First-principles data

| Crystal | Symmetry | Case | Method | Remark | Lattice thermal conductivity suppression (1 − κL/κL,0) at 300 K [%] | Additional thermal resistivity at 300 K [m K/kW] |
|---|---|---|---|---|---|---|
| 3C-silicon carbide | - | substitutional Al impurity at the C site, charge +3, 2 unpaired electrons, Al relaxed off the site, like an interstitial beside a vacancy, no free-carrier scattering, 1e20 defects/cm³ | HSE06 (partly with r2SCAN force constants) + T-matrix and Boltzmann transport | the same calculation in r2SCAN missed its lab check on dopants that give free carriers; the defect's scattering is probably a little low; leaves out scattering by the defect's spin or reorientation; may not be converged in the phonon mesh; from a small supercell, whose images affect the defect strongly | 67 | 3.8 |
| diamond cubic silicon | Fd-3m | Mn substitutional, neutral, 3 unpaired electrons, 1e20 defects/cm³ | r2SCAN + T-matrix and Boltzmann transport | this method missed its lab check; leaves out scattering by the defect's spin or reorientation; rough, as its electronic state depends on the k-points; sensitive to a small gap between the defect's levels | 76 | 20 |
| bixbyite indium(III) oxide | - | H interstitial defect, charge +1, no free-carrier scattering, 1e20 defects/cm³ | HSE06 (partly with r2SCAN force constants) + T-matrix and Boltzmann transport | the same calculation in r2SCAN missed its lab check on dopants that give free carriers; the defect's scattering is probably a little low | 4.2 | 3.5 |
| sapphire (aluminum oxide) | - | substitutional Ge impurity at the Al site, charge -1, no free-carrier scattering, 1e20 defects/cm³, averaged over directions | r2SCAN + T-matrix and Boltzmann transport | this method missed its lab check on dopants that give free carriers; the defect's scattering is probably a little low | 28 | 9.8 |
| wurtzite gallium nitride | P63mc | substitutional Hf impurity at the Ga site, charge +1, no free-carrier scattering, 1e20 defects/cm³, averaged over directions | r2SCAN + T-matrix and Boltzmann transport | this method missed its lab check on dopants that give free carriers; the defect's scattering is probably a little low | 56 | 5.3 |
| rhombohedral indium gallium zinc oxide | R3m | substitutional F impurity at the O site, ordered model, (1 Ga + 3 Zn)-coordinated O site, charge +1, no free-carrier scattering, 1e20 defects/cm³, averaged over directions | HSE06 (partly with r2SCAN force constants) + T-matrix and Boltzmann transport | the same calculation in r2SCAN missed its lab check on dopants that give free carriers; the defect's scattering is probably a little low; the real, disordered material conducts heat much less well; probably a little high, from the phonon mesh | 14 | 6.2 |
| zinc-blende gallium arsenide | - | O interstitial defect, charge -2, no free-carrier scattering, 1e20 defects/cm³ | HSE06 (partly with r2SCAN force constants) + T-matrix and Boltzmann transport | the same calculation in r2SCAN missed its lab check on dopants that give free carriers; the defect's scattering is probably a little low | 48 | 20 |
| cubic carbon | Fd-3m | N interstitial defect, charge -1, no free-carrier scattering, 1e20 defects/cm³ | r2SCAN + T-matrix and Boltzmann transport | this method missed its lab check on dopants that give free carriers | 62 | 0.70 |
| periclase (magnesium oxide) | - | substitutional Sr impurity at the Mg site, neutral, 1e20 defects/cm³ | r2SCAN + T-matrix and Boltzmann transport | this method missed its lab check | 27 | 6.9 |
| wurtzite zinc oxide | P63mc | substitutional vanadium impurity at the Zn site, charge +3, no free-carrier scattering, 1e20 defects/cm³, averaged over directions | HSE06 (partly with r2SCAN force constants) + T-matrix and Boltzmann transport | the same calculation in r2SCAN missed its lab check on dopants that give free carriers; the defect's scattering is probably a little low | 49 | 18 |
| rutile tin dioxide | - | substitutional Hf impurity at the Sn site, neutral, 1e20 defects/cm³, averaged over directions | r2SCAN + T-matrix and Boltzmann transport | this method missed its lab check | 18 | 4.8 |
| zinc-blende InP | F-43m | Se on P's site, charge +1, no free-carrier scattering, 1e20 defects/cm³ | HSE06 (partly with r2SCAN force constants) + T-matrix and Boltzmann transport | the same calculation in r2SCAN missed its lab check on dopants that give free carriers; the defect's scattering is probably a little low | 47 | 12 |
| zinc-blende InAs | F-43m | Be on In's site, charge -1, no free-carrier scattering, 1e20 defects/cm³ | r2SCAN + T-matrix and Boltzmann transport | this method missed its lab check on dopants that give free carriers; the defect's scattering is probably a little low; the host's gap nearly or wholly closes in this functional | 31 | 19 |
| c-boron nitride | - | substitutional F impurity at the N site, charge +2, no free-carrier scattering, 1e20 defects/cm³ | r2SCAN + T-matrix and Boltzmann transport | this method missed its lab check on dopants that give free carriers; the defect's scattering is probably a little low | 48 | 1.1 |
| wurtzite AlN | P63mc | Sn on Al's site, charge -1, no free-carrier scattering, 1e20 defects/cm³, averaged over directions | HSE06 (partly with r2SCAN force constants) + T-matrix and Boltzmann transport | the same calculation in r2SCAN missed its lab check on dopants that give free carriers; the defect's scattering is probably a little low | 72 | 7.6 |
| zinc-blende boron phosphide | F-43m | Si interstitial defect, charge +2, no free-carrier scattering, 1e20 defects/cm³ | r2SCAN + T-matrix and Boltzmann transport | this method missed its lab check on dopants that give free carriers | 59 | 3.0 |
| alpha-Ga2O3 | R-3c | N on O's site, charge -1, no free-carrier scattering, 1e20 defects/cm³, averaged over directions | PBEsol (partly with r2SCAN force constants) + T-matrix and Boltzmann transport | the same calculation in r2SCAN missed its lab check on dopants that give free carriers; the defect's scattering is probably a little low | 2.1 | 1.4 |
| monoclinic hafnia | - | substitutional Ta impurity at the Hf site, charge +1, no free-carrier scattering, 1e20 defects/cm³, averaged over directions | r2SCAN + T-matrix and Boltzmann transport | this method missed its lab check on dopants that give free carriers; the defect's scattering is probably a little low; the change in the bonds probably reaches beyond the atoms calculated; the host's anharmonic force constants fit less well than usual | 1.9 | 1.5 |